Mg3HfCo8 [P3m1], neutral Mg-on-Co antisite (site 3 of 4), 36-atom cell, from the pure elements by SevenNet-0 (machine-learned potential) -> defect formation enthalpy ΔHf 0.70 eV
Ba3FeSn2O9 [P-3m1, trigonal], neutral Ba vacancy (site 1 of 2), 30-atom cell, from the pure elements by DFT (PBEsol) -> defect formation enthalpy ΔHf 8.24 eV
BaMg4In8 [C2/m, monoclinic], neutral Mg vacancy, 26-atom cell, from the pure elements by r²SCAN+SOC (remark: doubtful: it includes the strain energy of another functional's geometry) -> defect formation enthalpy ΔHf 0.50 eV
Cd3HgZn3S7 [R3m], neutral Cd-on-Zn antisite (site 3 of 3), 42-atom cell, from the pure elements by SevenNet-0 (machine-learned potential) -> defect formation enthalpy ΔHf 0.22 eV
ZrWMoN2 [Cc], neutral Zr vacancy, 30-atom cell, from the pure elements by SevenNet-l3i5 (machine-learned potential) -> defect formation enthalpy ΔHf 2.44 eV
Mg7Zn [P-6m2, hexagonal], neutral Zn-on-Mg antisite (site 1 of 3), 48-atom cell, Zn-rich by SCAN+rVV10 (remark: doubtful: it includes the strain energy of another functional's geometry) -> defect formation enthalpy ΔHf 0.03 eV
Zr2Ti2VC5 [R-3m], neutral V vacancy, 40-atom cell, from the pure elements by hybrid DFT (HSE06) (remark: doubtful: it includes the strain energy of another functional's geometry) -> defect formation enthalpy ΔHf 7.56 eV
BeAs2 [P21/c, monoclinic], neutral As vacancy (site 3 of 4), 48-atom cell, As-rich by SCAN+rVV10 (remark: doubtful: it includes the strain energy of another functional's geometry) -> defect formation enthalpy ΔHf 2.88 eV
PdAuSnBi [P3m1, trigonal], neutral Pd-on-Au antisite, 36-atom cell, from the pure elements by BEEF-vdW (remark: doubtful: it includes the strain energy of another functional's geometry) -> defect formation enthalpy ΔHf -0.64 eV
Cd3Hg4ZnTe8 [Pm, monoclinic], neutral Cd vacancy (site 3 of 3), 32-atom cell, from the pure elements by hybrid DFT (HSE06) (remark: doubtful: it includes the strain energy of another functional's geometry) -> defect formation enthalpy ΔHf 2.99 eV
Sc9Al3N2 [P-3m1, trigonal], neutral Sc vacancy (14-fold site), 28-atom cell, from the pure elements by DFT (PBEsol) -> defect formation enthalpy ΔHf 2.86 eV
Cs2CaSe2 [C2/c, monoclinic], neutral Cs vacancy, 30-atom cell, from the pure elements by N12 (remark: doubtful: it includes the strain energy of another functional's geometry) -> defect formation enthalpy ΔHf 2.49 eV
Sn3GeSi2 [Cm], neutral Sn vacancy (site 3 of 6), 36-atom cell, from the pure elements by TM (remark: doubtful: it includes the strain energy of another functional's geometry) -> defect formation enthalpy ΔHf 1.93 eV
Ge3Si4 [I-4m2, tetragonal], neutral Ge vacancy (site 4 of 4), 28-atom cell, Ge-rich by DFT (PBEsol) -> defect formation enthalpy ΔHf 2.99 eV
La2Rh3AuGa4 [P-4m2], neutral La vacancy, 30-atom cell, from the pure elements by PET-OMAD-S (machine-learned potential) (remark: doubtful: it relaxed to a cell whose proportions differ from the given one's by over 8%) -> defect formation enthalpy ΔHf 3.44 eV
In3Ga4Sb7 [I-4m2, tetragonal], neutral Sb vacancy (site 3 of 4), 28-atom cell, from the pure elements by PET-MAD-S 1.6 (machine-learned potential) -> defect formation enthalpy ΔHf 3.47 eV